Calculated properties

Zirconium-site rhenium in monoclinic ZrO₂ (net spin 1 μB at charge -2 and 0 μB at charge -3) was studied in DFT-r2SCAN (remark: one charge is never the lowest (negative U); the spin is unsure; a lower electronic state was found; one vibration describes it poorly; the host also self-traps holes; such barriers missed their lab check, and real ones can be far lower), where its nonradiative hole capture barrier in the Marcus approximation, charge state -3 before capture equals 2.43 eV.
Within r²SCAN + harmonic transition-state theory, an O vacancy near the interface of amorphous HfO2 on amorphous InGaZn4O7 (1.8 Å into the amorphous HfO2 from interface 2, total charge +2, reaction: H in the O vacancy + H on a nearby anion → the vacancy + H2) (remark: one path at one site in one model; the products have a lower arrangement; only H's modes are counted; no tunnelling; not checked against measurements) is found to have a reverse H/D kinetic isotope effect at 125 °C of 3.0 and a reverse H/D kinetic isotope effect at 400 °C of 2.3.
Within ωB97M-V/C-PCM//B3LYP-D4, Si–Si bond rupture in aqueous medium with H₃PO₄ as the etching species (silicon represented by the cluster SiH(SiH₃)(OH)–SiH₃) (3 further explicit waters, etchant at 1 mol/L, direct path with no adduct) (remark: this method missed its lab check) is found to have a relative Gibbs energy of the pre-reactive complex (25 °C, separated reactants as zero) of 29.0 kJ mol⁻¹, a free-energy barrier from the separated reactants for Si–O bond formation and Si–Si bond cleavage with 2 hydrogen transfers at 25 °C of 112.9 kJ mol⁻¹ and a free energy of the product complex with respect to the isolated reactants at 25 °C of -76.1 kJ mol⁻¹.
Hafnium-site iridium in baddeleyite-type HfO₂ (in its lowest form at each charge) was studied in DFT-r2SCAN (remark: not checked against measurements), where its V_rel (q = -1, EF = VBM) equals 2.2 Å3, its ΔV_rel (q = -1, EF = EC) equals 1.3 Å3, its gradient of formation energy against tensile biaxial strain, (001) plane, charge -1, p-type limit (EF at VBM) equals 19 meV/% and its dE^f/dε under [100] uniaxial tension, charge state -1, EF = EV equals -60 meV/%.
Within DFT-r2SCAN, an O atom (bonded to 1 In, 1 Ga and 1 Zn at 1.80 to 2.10 Å) in low-density non-crystalline InGaZnO₄ (mass density 4.75 g/cm³) (defect-free, quenched sample 4) (remark: such values missed their lab check; a learned potential made the glass) is found to have a nuclear quadrupole coupling constant C_Q of ¹⁷O of 4.63 MHz and an EFG asymmetry parameter η of 0.64.
the gas-phase dissociative ionization e⁻ + Sn(tBu)(NMe2)3 → Sn(tBu)(NMe2)2⁺ + NMe2 + 2 e⁻ was studied in PBE0-D3(BJ)//ωB97X-D3(BJ) (remark: not checked against measurements), where its thermochemical threshold at 0 K equals 8.22 eV.
Within transition-state theory on rev-vdW-DF2 on r²SCAN+rVV10 geometries, one H₂ molecule on free-standing single-layer graphene with one O-substituted nanopore (six C atoms of one ring removed, 6 edge C → O) (remark: not checked against measurements; rough, by a factor of ten or more; no tunnelling) is found to have a decadic logarithm of the sheet penetration rate (s⁻¹ per opening, from free gas at 1 bar, 25 °C) of 6.4 and a decadic logarithm of the sheet penetration rate (s⁻¹ per opening, from free gas at 1 bar, 400 °C) of 7.4.
Within r²SCAN+rVV10 on r²SCAN geometries, the recoil ejection of F from the surface of pristine TiN(100) after an uptake of 5.6 F atoms nm⁻² (kick along the outward normal to the F atom, which has 1 F-Ti bond to the surface and is outermost, 0.71 nm² cell at 0 K) (remark: not checked against measurements) is found to have an unrelaxed removal energy of neutral F (all atoms fixed) of 6.09 eV.
thermal ALD of RuAl on Al-terminated RuAl(100) from RuF5, then Al(C2H5)3 (doses: 10 Pa for 2 s then 100 Pa for 10 s, with 5 s purges) was studied in a mean-field microkinetic model on optB88-vdW//rev-vdW-DF2 (worse than guessing on published processes) (remark: this model missed its lab check; saturation is unsure, as dense layers rebuild the surface; no growth of RuAl, with solid AlF3 favoured; that may be false, as this functional puts deposition too far uphill; the co-reactant alone keeps depositing its own metal; not yet steady), where its net Al growth per cycle at 300 °C equals -0.055 atoms/nm² and its net Ru growth per cycle at 300 °C equals 0.00 atoms/nm².
Within r²SCAN-D4/SMD//B3LYP-D4 with 12 explicit outer waters, the aqueous equilibrium [Pb(NH3)(H2O)5]²⁺ + NH3 ⇌ [Pb(NH3)2(H2O)2]²⁺ + 3 H2O (remark: the same calculation in ωB97M-V/SMD missed its lab check; the method's mean absolute error on like measurements is 1.9 log units) is found to have a base-10 logarithm of the binding constant K at 25 °C of 1.5.
The etch step (*O)2SiF2 + MeOH(g) → (*O)SiF2(OCH3) + *OH (MeOH breaking the Si-O back bond; once the site has reacted with 1 HF) on amorphous SiO₂ with a surface OH density of 4.1 nm⁻² (at the Si that starts bonded to F at 1.57, F at 1.58, O at 1.59 and O at 1.61 Å, whose 1.61 Å bond breaks, 1.45 nm² cell) was studied in HSE06-D3(BJ)//r²SCAN+rVV10 (remark: not checked against measurements; one patch of a glass that a learned potential made; one site of one small amorphous model; the surface is metastable, as it has a lower form), where its reactant adsorption energy (negative if bound) equals -0.83 eV and its E_rxn (product minus isolated reactants) equals -0.33 eV.
RhCl(PF₃)₂(a) → RhCl(PF₃)(a) + PF₃(a) on chlorine-precovered rhodium (111) at 2.5 Cl nm⁻² (1.57 nm² cell) was studied in harmonic transition-state theory on optB88-vdW//rev-vdW-DF2 (remark: the same calculation in rev-vdW-DF2 missed its lab check on clean surfaces' barriers; it may split as it lands; no saddle, as the path falls straight to the products; may be too fast, as any rise to the separated fragments isn't counted), where its log10 kf(200 °C) in s⁻¹ equals 12.3, its log10 kf(300 °C) in s⁻¹ equals 12.3 and its log10 kf(400 °C) in s⁻¹ equals 12.3.
Within rev-vdW-DF2//r²SCAN+rVV10, the reaction Co(Me2amd)* + Cl* + H(Me2amd)(g) → Co(Me2amd)2* + HCl(g) (Me2amd = N,N'-dimethylacetamidinate) at a top Co atom (originally bonded to 5 Cl) on (10-14) surface of CoCl₂ (1.49 nm² cell) (remark: not checked against measurements; another spin state is close in energy; its electronic state is in doubt) is found to have a reaction energy of ligand uptake of 0.35 eV.
Within B3LYP-D4/C-PCM, TS3 for Hf–O bond cleavage in Hf(OH)₃-OHf(OH)₃ (HfO₂ cluster model) by aqueous HF₂⁻ (3 further explicit waters, etchant at 1 mol/L, a path on which the metal first binds the new group; at this point: Hf-F forms) is found to have a distance between the central Hf and the leaving O of 2.171 Å, a magnitude of the imaginary wavenumber of 87 cm^-1, a d(Hf–F) of the forming bond of 2.919 Å and a forming bond–leaving group bond angle of 60 deg.
the gas-phase dissociative ionization e⁻ + NiF(acac) → NiF + acac⁺ (rearranged) + 2 e⁻ (acac: acetylacetonato) was studied in ωB97M-V//ωB97X-D3(BJ) (remark: not checked against measurements), where its thermochemical threshold at 0 K equals 12.47 eV.
Within r²SCAN+rVV10//rev-vdW-DF2, the reaction Al(C2H5)2(Cp)* → Al(C2H5)2* + (Cp)* on Al/Co-terminated CoAl(110) (remark: this method puts whole depositions too far uphill; the slab's lower magnetic state isn't used) is found to have a reaction energy at infinite separation of the adsorbed species of 0.33 eV.
Within PBEsol on HSE06 geometries, a missing nitrogen atom in beta-Si₃N₄ (charge -2, spin 1/2, on the N site with 3 Si at a mean 1.74 Å, about Cs symmetry, nucleus: Si with 4 N at 1.70 to 1.75 Å, 3.23 Å from the atom with the most spin) (remark: the isotropic part lacks core polarization) is found to have a ²⁹Si Fermi contact term of -79.2 MHz and an anisotropic ²⁹Si hyperfine constant b (A∥ = a + 2b) of -2.95 MHz.
F on C's site in 4H-SiC [P63mc] (4H polytype, hexagonal (h) C site, charge -1, F relaxed off the site, no free-carrier scattering, averaged over directions) was studied in HSE06 (partly with r²SCAN force constants) + T-matrix and Boltzmann transport (remark: the same calculation in r2SCAN missed its lab check on dopants that give free carriers; the defect's scattering is probably a little low; from a small supercell, whose images affect the defect strongly), where its number density of defects degrading the 300 K lattice thermal conductivity by 10% equals 2.2e+18 per cm³ and its number density of defects degrading the 300 K lattice thermal conductivity by 50% equals 4e+19 per cm³.
Within optB88-vdW//r²SCAN+rVV10, the reaction HfCp(OMe)3 → Hf(C5H5)(OMe)2* + OMe* (HfCp(OMe)3 = (cyclopentadienyl)trimethoxohafnium) on pristine Mo(110) (1.12 nm² cell) (remark: not checked against measurements) is found to have a ΔEr for forming the adsorbed products from the non-interacting reactants, with the surface annealed of -3.16 eV.
Within rev-vdW-DF2, CO adsorbed on Ru(0001) precovered with 13.8 O per nm² (1.02 nm² cell) is found to have a Bader charge on the adsorbate (net) of -0.25 e, a work-function difference between the surface with and without the adsorbate of 0.14 eV and a highest-frequency harmonic mode of the adsorbate of 1824 cm^-1.
Sc,Nb-codoped polar orthorhombic ZrO₂ (Pca2₁) with 3.12% Sc and 3.12% Nb on the cation sites (stress-free, one quasi-random Zr30ScNbO64 cell, uniform polarization reversal with the polar and spacer layers swapping roles) was studied in DFT-r2SCAN (remark: not checked against measurements), where its energy of the polarization-reversed state with respect to the starting state, for a fixed dopant arrangement equals -0.3 meV per formula unit and its Ps along c (ΔP/2) equals 51.6 μC/cm².
Within DFT-r2SCAN, Si substituting for W at the (112) coherent twin boundary in cubic W [Im-3m, cubic] is found to have a QTAIM charge of Si in the site adjacent to the fault plane of -0.40 e, a d_min(Si–X) at the site nearest the fault plane, X = any neighboring atom of 2.744 Å, a Q_Bader(Si), far from the fault of -0.39 e, a dNN(Si) far from the fault of 2.745 Å and a relaxation volume far from the fault of -3.3 Å3.
Within ωB97M-V//ωB97X-D3(BJ), the gas-phase ion-pair formation e⁻ + SnMe2(OH)2 → SnMe2(OH)⁺ + OH⁻ + e⁻ (remark: not checked against measurements) is found to have a thermochemical threshold at 0 K of 8.96 eV.
Hf_Mo point defect in suspended monolayer 2H-MoSe₂ was studied in rev-vdW-DF2, where its most stable charge state for EF at midgap equals -1 e.